{"compound": "thermal ALD of Co on Co(0001) from Co(Me-amd)2, then H2O", "system": "doses: 10 Pa for 2 s then 100 Pa for 10 s, with 5 s purges, Me-amd: N,N'-dimethylacetamidinate", "method": "a mean-field microkinetic model on optB88-vdW//rev-vdW-DF2 (worse than guessing on published processes)", "remark": "this model missed its lab check; the model has no sink for the precursor's carbon, so any that stays limits growth; saturation is unsure, as dense layers rebuild the surface; self-limited growth", "net Co growth per cycle (400 °C) [atoms/nm²]": 4.7}